Computed values

HSE06 hybrid DFT gives Cs2AgCuBr5Cl (space group I4mm) (remark: doubtful: it includes the strain energy of another functional's geometry) a mixing energy relative to Cs2AgCuBr6 and Cs2AgCuCl6 in the I4/mmm structure of 0.491 meV/atom.
DFT (PBEsol) predicts that an ultrathin sheet of ordered Zr0.5Ti0.5SSe has a lattice constant a of 3.546 Å, a mean distance to the closest neighbouring atom of 2.482 Å, a separation of the outermost nuclei along the surface normal of 3.058 Å, an average distance between Ti and its 6 nearest neighbours of 2.493 Å and an average distance between Zr and its 6 nearest neighbours of 2.593 Å.